Calculated properties

SrCaSi (space group P4/nmm) / r2SCAN / conduction-band effective mass parallel to the ab plane: 0.66 m_0 / conduction-band effective mass along c: 0.53 m_0
Sn5F12 (space group #14) / r2SCAN / effective electron mass in the b direction: 1.0 m_0 / conduction-band effective mass along c: 1.2 m_0 / effective mass of electrons normal to the (100) plane: 12 m_0
K3SmB2O6 (space group #62) / r2SCAN / effective electron mass in the b direction: 0.50 m_0 / conduction-band effective mass along c: 0.60 m_0 / electron effective mass along a: 0.63 m_0
Dy2CF2 (space group #164) / r2SCAN / conduction-band effective mass parallel to the ab plane: 0.46 m_0 / conduction-band effective mass along c: 0.85 m_0
AcCl3 (space group P63/m) / r2SCAN+rVV10 / conduction-band effective mass parallel to the ab plane: 0.79 m_0 / conduction-band effective mass along c: 1.1 m_0
CaSr2Rb3Cl9 (space group #164) / r2SCAN+rVV10 / conduction-band effective mass parallel to the ab plane: 0.46 m_0 / conduction-band effective mass along c: 0.45 m_0
InRbP2Se7 (space group #5) / r2SCAN+rVV10 / electron effective mass m_e* at 4° to [101]: 0.60 m_0 / electron effective mass m_e* at 13° to [10−1]: 0.96 m_0 / effective electron mass in the b direction: 2.1 m_0
PuPm3Na4S8 (space group #166) / r2SCAN / conduction-band effective mass parallel to the ab plane: 5.5 m_0